RuCo2Mn (space group P4/mmm) | r2SCAN | Bader partial charge averaged over Mn sites: 0.60 e | Bader partial charge averaged over Co sites: -0.02 e | Bader partial charge averaged over Ru sites: -0.57 e
Ga2MnNa2O6 (space group C2/m) | r2SCAN+U | Bader partial charge averaged over Na sites: 0.88 e | Bader partial charge averaged over Mn sites: 1.99 e | Bader partial charge averaged over Ga sites: 1.96 e | Bader partial charge averaged over O sites: -1.28 e
BaBe2(AsO4)2 (space group P-3m1) | r2SCAN | Bader partial charge averaged over Ba sites: 1.72 e | Bader partial charge averaged over Be sites: 1.77 e | Bader partial charge averaged over As sites: 2.91 e | Bader partial charge averaged over O sites: -1.39 e
Fe2Mo4C (space group Fd-3m) | r2SCAN | Bader partial charge averaged over Mo sites: 0.49 e | Bader partial charge averaged over Fe sites: -0.17 e | Bader partial charge averaged over C sites: -1.62 e
CrMn3Se8 (space group R-3m) | r2SCAN+rVV10 | Bader partial charge averaged over Mn sites: 1.14 e | Bader partial charge averaged over Cr sites: 1.22 e | Bader partial charge averaged over Se sites: -0.58 e
Fe4MnHf5 (space group P4/mmm) | r2SCAN | Bader partial charge averaged over Hf sites: 1.21 e | Bader partial charge averaged over Mn sites: -0.89 e | Bader partial charge averaged over Fe sites: -1.28 e
Y2CoPdGe4 (space group Amm2) | r2SCAN | Bader partial charge averaged over Y sites: 1.73 e | Bader partial charge averaged over Co sites: -0.53 e | Bader partial charge averaged over Pd sites: -1.01 e | Bader partial charge averaged over Ge sites: -0.48 e
RhNi2Y6 (space group Immm) | r2SCAN | Bader partial charge averaged over Y sites: 1.10 e | Bader partial charge averaged over Ni sites: -1.87 e | Bader partial charge averaged over Rh sites: -2.85 e